Zn on Ga's site in alpha-Ga2O3 [R-3c] was studied in DFT-r2SCAN, where its dNN(Zn–O) at q = +1 equals 1.96 angstrom, its off-center displacement of Zn (charge state +1) equals 0.03 angstrom, its dNN(Zn–O) at q = 0 equals 1.94 angstrom, its off-center displacement of Zn (charge state 0) equals 0.02 angstrom, its dNN(Zn–O) at q = -1 equals 1.97 angstrom and its off-center displacement of Zn (charge state -1) equals 0.12 angstrom.
Within DFT-r2SCAN, W_Mo–V_Mo in body-centered cubic Mo (in the most stable geometry along its diffusion pathway) (remark: a rival form or path lies close; the same calculation in PBEsol missed its lab check) is found to have a lowest eigenvalue of the elastic dipole tensor (positive for lattice expansion) of -9.0 eV, a middle principal value of the elastic dipole tensor Pij (positive = expands the crystal) of -9.0 eV and an elastic dipole tensor, max. principal value (> 0 for expansion) of -8.9 eV.
Within transition-state theory on ωB97M-V//PBE0-D3(BJ), the gas-phase reaction Ir(MeCp)(C2H4)2 + NH3 → Ir(NH2)(C2H4)2 + MeCpH (remark: not checked against measurements; the saddle lies below the separated products; the barrier from the reactants' complex may be much higher) is found to have a log10 of the rate per molecule in s⁻¹ at a co-reactant partial pressure of 100 Pa and 200 °C of -17.2, a log10 of the rate per molecule in s⁻¹ at a co-reactant partial pressure of 100 Pa and 300 °C of -13.9 and a log10 of the rate per molecule in s⁻¹ at a co-reactant partial pressure of 100 Pa and 400 °C of -11.6.
Interstitial Cl in diamond cubic Si [Fd-3m] (charge +1, no free-carrier scattering, 1e20 defects/cm³) was studied in r2SCAN + T-matrix and Boltzmann transport (remark: this method missed its lab check on dopants that give free carriers; rough, as an atom is too loosely held to be harmonic), where its κ_lat(200 K) equals 147 W/(m K), its κ_lat(400 K) equals 74.0 W/(m K) and its κ_lat(600 K) equals 50.6 W/(m K).
MgO [Fm-3m] ((111)[1-10] shear loading, all other σij = 0) was studied in HSE06 on r2SCAN geometries (remark: the same calculation in r2SCAN missed its lab check; in r2SCAN an instability sets in before the peak), where its theoretical shear strength estimated at the r2SCAN peak-stress strain equals 18.5 GPa.
the gas-phase ion-pair formation e⁻ + Si(NsBu2) → Si⁻ + NsBu2⁺ (rearranged) + e⁻ was studied in r2SCAN-D4//ωB97X-D3(BJ) (remark: not checked against measurements), where its thermochemical reaction threshold ΔE(0 K) equals 6.77 eV.
gaseous Hthd (name: 2,2,6,6-tetramethyl-3,5-heptanedione (enol)) was studied in PBE0-D3(BJ)//ωB97X-D3(BJ), where its vertical IE equals 8.62 eV and its adiabatic ionisation energy equals 8.20 eV.
the gas-phase reaction Si(nBu)Cl3 → SiCl3 + nBu was studied in a collision-limit estimate on ωB97M(2)//PBE0-D3(BJ) (remark: not checked against measurements), where its log10 of an upper bound on the high-pressure rate constant in s⁻¹ at 200 °C equals -22.8, its log10 of an upper bound on the high-pressure rate constant in s⁻¹ at 300 °C equals -15.2 and its log10 of an upper bound on the high-pressure rate constant in s⁻¹ at 400 °C equals -9.9.
Within r2SCAN+rVV10, monolayer MoS2, after adsorbing 11.5 F per nm² (1.40 nm² cell) (remark: a rebuilt layer, which a real surface needn't reach; its electronic state is in doubt) is found to have a mean Bader charge before modification of surface Mo bonded to 2 F of the added atoms of 1.33 e, a mean atoms-in-molecules (AIM) Bader charge after the modification for surface Mo having 2 added F in its coordination shell of 1.67 e, a dbb(Mo–S), mean over intact back bonds, before modification, surface Mo bonded to 2 added F of 2.403 angstrom and a mean interatomic distance along intact Mo–S back bonds in the modified surface, for surface Mo binding 2 added F of 2.362 angstrom.
A C atom (bonded to 3 H and N) of gaseous N-methylmethanimine (MeNCH2) (isolated molecule) was studied in r2SCAN on r2SCAN+rVV10 geometries, where its Bader charge on C in the ground state equals 0.40 e and its q_Bader(C) with the core hole (hole charge included) equals -0.75 e.
Within scalar-relativistic r2SCAN, an isolated neutral Cs–Au atom pair (lowest state identified, spin-unrestricted SCF) is found to have a difference between the numbers of majority- and minority-spin electrons at 1.5 Å of 0.00, a difference between the numbers of majority- and minority-spin electrons at 1.6 Å of 0.00, a difference between the numbers of majority- and minority-spin electrons at 1.8 Å of 0.00, a difference between the numbers of majority- and minority-spin electrons at 2 Å of 0.00, a difference between the numbers of majority- and minority-spin electrons at 2.2 Å of 0.00 and a difference between the numbers of majority- and minority-spin electrons at 2.4 Å of 0.00.
the reaction Ti(CH3)2Cp2* → Ti(CH3)2(Cp)* + (Cp)* on Al-terminated Al3Ti(110) was studied in RPBE//rev-vdW-DF2 (remark: it probably has a faster way to split; only an estimate, as no saddle converged; the reactant is unbound in this method, so this means little), where its Ea from the adsorbed reactant equals 2.03 eV.
A surface Hf atom (bonded to 6 O, and to O of the adsorbate; 1.9 Å below the adsorbate-free surface's top heavy atom) beside reacted SOCl2 (split into ClOS (on Hf and O) and Cl (on Hf)) on monoclinic HfO2(-111) hydroxylated to 2.3 bridged and 2.3 terminal OH groups/nm² (adsorbate coverage of 0.76 per nm²) was studied in HSE06 ΔSCF on r2SCAN+rVV10 geometries (remark: its lab check passed, but had no case like this; its calibration, in a metal, may not carry over; other products may be lower; less sure for a transition metal in a compound), where its Hf 4f7/2 binding energy (referenced to the vacuum level of the adsorbate-free surface, calibrated to one measured line) equals 21.47 eV.
Within HSE06 on r2SCAN+rVV10 geometries, AlN in the flat-layer P6_3/mmc-type hexagonal structure (planarity imposed), 16.7% of cation sites occupied by Er (0 GPa, Al40Er8N48 quasirandom supercell, single configuration) (remark: not checked against measurements) is found to have an E − Ewz of 229.2 meV per formula unit.
the Mn atom at the Mo/Ta coincidence interface with Mo(110) ∥ bcc Ta(110) (solute coverage 1 atom per 0.63 nm², 9:8 coincidence cell, 19.5° rotation, Ta strained 1.1% and 1.1%) was studied in DFT-r2SCAN (remark: not checked against measurements; an idealized interface, with no sites tried inside the Ta; an atom of the conductor has entered the other material), where its E(solute on Ta fracture surface) − E(substitutional solute in bulk Mo) equals -1.38 eV.
Re_Ga in InGaZnO4 [P2/m] (Ga and Zn ordered in rows, charge +3, spin 1/2, about Cs symmetry, nucleus: In with 6 O at 2.11 to 2.36 Å, 3.72 Å from the atom with the most spin, mean of 2 alike) was studied in PBEsol on HSE06 geometries (remark: the isotropic part lacks core polarization), where its Fermi contact hyperfine parameter a of ¹¹⁵In equals 45.9 MHz and its axial hyperfine parameter b for indium-115 (with A∥ = a + 2b) equals 1.64 MHz.
Within DFT-PBEsol, calcium-doped HfO2 in the polar Pca2_1 phase, Ca on 6.25% of cation sites with compensating V_O on 3.12% of O sites (zero external stress, one special quasi-random Hf30Ca2O62 cell, domain-wall-free switching with interchange of the spacer and polar layers) (remark: not checked against measurements) is found to have a ΔEsw (switching barrier) of 63.9 meV per formula unit, a reaction energy of polarization switching, E_final − E_initial, without dopant rearrangement of 44.6 meV per formula unit and a half the switched polarization along c of 47.0 μC/cm2.
ScRu6P4 [P-6m2] (after r2SCAN structural relaxation) was studied in PBEsol + Boltzmann transport with a constant mean free path (remark: not checked against measurements), where its three-axis-averaged transverse orbital Δρ/ρ(0) at Bℓ = 100 T nm (ℓ the mean free path) equals 1.4 %, its three-axis-averaged transverse orbital Δρ/ρ(0) at Bℓ = 1000 T nm (ℓ the mean free path) equals 49 %, its orbital LMR at B × MFP = 100 T nm (mean of three axes) equals 0.77 % and its orbital LMR at B × MFP = 1000 T nm (mean of three axes) equals 25 %.
the gas-phase reaction InMe2(OH) → InMe(OH) + Me was studied in a collision-limit estimate on r2SCAN-D4//PBE0-D3(BJ) (remark: not checked against measurements), where its log10 of an upper bound on the high-pressure rate constant in s⁻¹ at 200 °C equals -7.4, its log10 of an upper bound on the high-pressure rate constant in s⁻¹ at 300 °C equals -2.9 and its log10 of an upper bound on the high-pressure rate constant in s⁻¹ at 400 °C equals 0.2.
Within LAK on r2SCAN geometries, an O atom (neighbours Ga at 1.90 Å (which has 3 O), In at 2.19 Å (6 O), In at 2.20 Å (6 O), Zn at 2.42 Å (6 O); 3.03 Å from the defect) at an O vacancy (charge +1; the missing O was bonded to 3 In and 1 Ga; nearest metals Ga at 1.8 Å, In at 2.4 Å, In at 2.4 Å, In at 2.5 Å and Ga at 3.6 Å) in non-crystalline In–Ga–Zn oxide with [In]:[Ga]:[Zn] = 2:1:2 (remark: not checked against measurements; a learned potential made the glass; this form is never the stable one in HSE06) is found to have a contact hyperfine parameter for O-17 of -37.1 MHz, a smallest-magnitude principal component of the oxygen-17 hyperfine interaction of -27.0 MHz, a principal ¹⁷O hyperfine coupling constant of intermediate magnitude of -27.3 MHz and a largest-magnitude principal value of the ¹⁷O hyperfine tensor of -57.1 MHz.
The reaction MoCl5 → MoCl4* + Cl* at a full inhibitor layer of aniline (bound by aniline + OH* → C6H6N* + H2O; 2.3 per nm²), less one molecule per cell, on hydroxylated monoclinic ZrO2(-111) with 4.5 bridging OH nm⁻² (1.33 nm² supercell) was studied in HSE06-D3(BJ)//r2SCAN+rVV10 (remark: not checked against measurements), where its transition-state energy relative to the separated reactants equals -2.76 eV, its surface reaction barrier starting from the adsorbed state equals 0.50 eV, its shift of the transition-state energy by the inhibitor, inhibited less uninhibited surface, each at its best site equals 0.66 eV and its energy change of reaction from isolated reactants to adsorbed products equals -3.09 eV.
Within B2GP-PLYP-D3(BJ)//ωB97X-D3(BJ), the gas-phase dissociation InCl(OMe) → In(OMe) + Cl (remark: not checked against measurements) is found to have a bond dissociation energy at 0 K of 1.91 eV.
The reaction C=C + H2O → C(OH)-CH of one molecule with one C=C bond in hydrogen-containing amorphous carbon (36 at.% H, cell formula C96H54) (at one 1.37 Å bond picked for a low product, with the attacked C bonded to 1 H and 2 C, and the double bond's other C to 3 C at angles of 108° and 127° to the bond) was studied in r2SCAN+rVV10 (remark: the glass is a bond-switching model), where its zero-point shift in the energy of the molecular precursor state at the bond (free gas and empty glass as reference) equals 0.03 eV, its ZPE correction to the barrier measured from the separated reactants (free gas and empty glass) equals 0.00 eV and its ZPVE contribution to the reaction energy ΔEr (w.r.t. the gas-phase reactant and guest-free glass) equals 0.18 eV.
single potassium adatom on suspended monolayer HfSe2 (1T polytype) without defects (adsorption geometry, 48-atom sheet under periodic boundary conditions) was studied in r2SCAN+rVV10 (remark: the spin state depends on the k-mesh), where its energy of the highest occupied state referenced to the atom-side vacuum level equals -3.90 eV and its lowest unoccupied level relative to vacuum on the atom side equals -3.83 eV.